## hexagonal MoSi2(10-11) surface reaction MoO2Br2(ad) + H(ad) → MoO2Br(ad) + HBr(ad) (Si termination)
harmonic transition-state theory on rev-vdW-DF2 results
remark: this method missed its lab check on barriers
base-10 logarithm of the per-site forward rate constant in s⁻¹ at 200 °C and unit coverages: -2.1
base-10 logarithm of the per-site forward rate constant in s⁻¹ at 300 °C and unit coverages: 0.6
base-10 logarithm of the per-site forward rate constant in s⁻¹ at 400 °C and unit coverages: 2.5
log₁₀(k_−1/s⁻¹), reverse step, per site with θ = 1 for each reacting adsorbate, T = 300 °C: 8.6

## the gas-phase dissociation CdF2 → CdF + F
B2GP-PLYP-D3(BJ)//ωB97X-D3(BJ) results
remark: not checked against measurements
BDE at 0 K: 4.37 eV

## amorphous SiO2 with one OH group to six Si (modelled as Si36O75H6), reaction Si-OH + H2O → Si-OH + H2O of one molecule with one Si-OH bond, mean over 3 typical bonds
PBE0-D3(BJ) on r2SCAN+rVV10 geometries results
remark: barely checked against measurements; the glass is a bond-switching model; probably about 0.2 eV too low, to judge by coupled cluster on molecules; at some sites it includes the molecule's move from another atom, where it may react more easily
E_TS − E(lowest state of the molecule beside the bond): 1.26 eV

## a-InGaZnO4 at a low density of 5.24 g/cm³, hydroxyl's H at interstitial H (charge +1)
LAK on r2SCAN geometries results
remark: such values missed their lab check, which had only other elements; a learned potential made the glass; some sites aren't minima in HSE06; some sites include a lasting rearrangement of the glass
site-averaged ²H NMR quadrupolar coupling magnitude C_Q (6 sites whose oxygen is bonded to 2 indium and 1 zinc neighbours): 0.263 MHz
site-averaged ²H NMR quadrupolar coupling magnitude C_Q (3 sites whose oxygen is bonded to 1 indium and 1 gallium neighbours): 0.263 MHz
size of the quadrupole coupling C_Q of ²H (mean over the 3 sites where its O is bonded to 1 In, 1 Ga and 1 Zn): 0.271 MHz
site-averaged ²H NMR quadrupolar coupling magnitude C_Q (3 sites whose oxygen is bonded to 1 indium and 2 zinc neighbours): 0.288 MHz